DFT results

PBE0-D3(BJ)//ωB97X-D3(BJ) gives the gas-phase dissociation GaMe2(StBu) → GaMe2 + StBu (remark: not checked against measurements) a bond dissociation energy at 0 K of 3.55 eV.
transition-state theory on r2SCAN+rVV10 predicts that the reaction [C2H3O2]* + MoF6 → F* + [C2H3O2]MoF5 at a full inhibitor layer of acetic acid (bound by AcOH + OH* → C2H3O2* + H2O; 3.4 per nm²) on a-SiO₂ slab with 4.1 surface OH per nm² (in-plane cell area 1.45 nm², pressure of the gas 10 Pa) (remark: not checked against measurements; an unconfirmed saddle; one patch of a glass that a learned potential made; the separated products may be too high; the slab has a lower form; with estimated vibrations) has a log10 of the net rate per site in s⁻¹, ignoring competing reactions (250 °C) of -9.3, a log10 of the net rate per site in s⁻¹, ignoring competing reactions (400 °C) of -7.5 and a log10 of the net rate per site in s⁻¹, ignoring competing reactions (550 °C) of -6.4.
scalar-relativistic MP2 predicts that an isolated pair of neutral Pt and Bi atoms (lowest electronic state found, relative to the separate atoms) (remark: not checked against measurements; lacks spin-orbit coupling, which matters here) has an interaction energy (2 Å apart) of -0.282 eV, an interaction energy (2.2 Å apart) of -2.776 eV and an interaction energy (2.4 Å apart) of -3.206 eV.
ωB97X-D3(BJ) predicts that gaseous HfCpCl⁻ (doublet, anion of: chloro(cyclopentadienyl)hafnium) has a zero-point energy of 2.270 eV.
rev-vdW-DF2 predicts that cyclo[CCH(O)CH₂CH₂CCHCH₂CH](ads) + O(ads) → cyclo[CCH(O)CH₂CH₂CCHCHCH](ads) + OH(ads) on Rh(111) (remark: this method missed its lab check) has an activation barrier from the separately adsorbed reactants of 1.33 eV.
rev-vdW-DF2 gives Ir(cyclo[CH2CHCHCHCHCH]) adsorbed on Ir(211) (remark: this method missed its lab check) a formation energy (against Ir(s), CH4(g) and H2(g)) of 3.95 eV.
r2SCAN+rVV10 gives Y-Ta co-doped m-HfO₂ (P21/c), 6.25 cat% Y and 6.25 cat% Ta (fully relaxed, single Hf₂₈Y₂Ta₂O₆₄ SQS) (remark: not checked against measurements) a mean optical permittivity of 4.61.
RPBE + defect scattering theory predicts that the point defect Crᵢ in cobalt disilicide (CoSi₂) (space group Fm3̄m) (remark: not checked against measurements; the functionals differ widely) has a residual resistivity in the dilute limit of 8.90 μΩ cm per at.%.
DFT-r2SCAN predicts that an O atom (bonded to 2 In, 1 Ga and 1 Zn; 3.90 Å from the defect) at interstitial H (charge +1; as a hydroxyl; nearest metals Ga at 2.4 Å, Zn at 2.7 Å, In at 2.7 Å, Ga at 2.8 Å and In at 3.0 Å) in amorphous phase of In-Ga-Zn-O with 1:2:1 cation stoichiometry (remark: such values missed their lab check; a learned potential made the glass) has a quadrupole coupling C_Q of ¹⁷O of -1.91 MHz and a field-gradient asymmetry η of 0.55.
DFT-HSE06 gives the (N_Si–V_Si) defect complex in 4H-silicon carbide (at the lowest point of the migration energy curve) (remark: the supercell may bias an open shell's anisotropy; not checked against measurements) a lowest principal value of the elastic dipole (positive if it expands the crystal) (charge -2, Fermi level at the valence band top) of -21.3 eV, a middle principal value of the elastic dipole (positive if it expands the crystal) (charge -2, Fermi level at the valence band top) of -9.9 eV and a highest principal value of the elastic dipole (positive if it expands the crystal) (charge -2, Fermi level at the valence band top) of -6.7 eV.
r2SCAN with a full core hole gives an O atom (neighbours Zn at 1.91 Å (which has 3 O), Zn at 2.00 Å (4 O), Zn at 2.01 Å (4 O), In at 2.14 Å (5 O); 3.08 Å from the defect) at an O vacancy (charge +2; the missing O was bonded to 2 In and 2 Zn; nearest metals In at 2.2 Å, Zn at 2.5 Å, Zn at 2.5 Å, In at 2.7 Å and In at 3.2 Å) in amorphous In-Zn-O with In:Zn = 1:3 (broadening of 1 eV, energy axis shifted so the ZnO peak matches experiment) (remark: not checked against measurements; a learned potential made the glass) a peak cross-section of the O K-edge absorption (1st of 2 peaks) of 1.08 Mb and a peak cross-section of the O K-edge absorption (2nd of 2 peaks) of 0.62 Mb.
transition-state theory with Eckart tunneling on ωB97M-V//ωB97X-D3(BJ) predicts that the gas-phase protolysis Ru(EtCp)2 + CH3OH → Ru(CH3O)(EtCp) + EtCpH (EtCpH: 1-ethylcyclopentadiene) (remark: this method missed its lab check on rates) has a log10 of the rate constant in cm³ molecule⁻¹ s⁻¹ (100 °C, high-pressure limit) of -43.3, a log10 of the rate constant in cm³ molecule⁻¹ s⁻¹ (200 °C, high-pressure limit) of -36.5, a log10 of the rate constant in cm³ molecule⁻¹ s⁻¹ (300 °C, high-pressure limit) of -32.6 and a log10 of the rate constant in cm³ molecule⁻¹ s⁻¹ (400 °C, high-pressure limit) of -29.8.
ωB97X-D3(BJ) predicts that gaseous Pt(OAc) (name: (acetato)platinum) has a Hirshfeld charge on the Pt atom of 0.27 e, a Hirshfeld charge on the acetato ligand of -0.28 e, a Hirshfeld spin population on the Pt atom of 0.81 and a Hirshfeld spin population on the acetato ligand of 0.19.
r2SCAN+rVV10 predicts that Pca21-phase Hf₀.₅Zr₀.₅O₂ with scandium on 6.25% of its cation sites, 1.56% of its O sites vacant to compensate and a further 3.12% vacant without compensation (fully relaxed, single Hf₁₅Zr₁₅Sc₂O₆₁ SQS) has an effective coordination number of Sc of 6.2, a mean bond length of Sc of 2.134 Å, an effective coordination number of Hf of 6.5, a mean bond length of Hf of 2.126 Å, an effective coordination number of Zr of 6.4 and a mean bond length of Zr of 2.137 Å.
HSE06 on r2SCAN geometries predicts that a Ga atom (bonded to 4 O; 3.48 Å from the defect) at an O vacancy holding one H (charge +1; as H on metal; the missing O was bonded to 2 In and 1 Ga; nearest metals Ga at 2.0 Å, In at 2.1 Å, In at 2.7 Å, Ga at 3.0 Å and Zn at 3.3 Å) in low-density amorphous InGaZnO₄ (5.53 g/cm³) (remark: such values missed their lab check; a learned potential made the glass) has a quadrupole coupling C_Q of ⁷¹Ga of 22.7 MHz.
DD-RSH-CAM gives Ta on Sb's site in rhombohedral Sb2Te3 (space group R-3m) (remark: an unsure finite-size correction; spin-orbit coupling matters here, and is left out; less sure for a partly filled d or f shell; a charge may not be stable; this method missed its lab check) a transition level above valence band (+2/+1) of 0.17 eV and a transition level below conduction band (+2/+1) of 0.11 eV.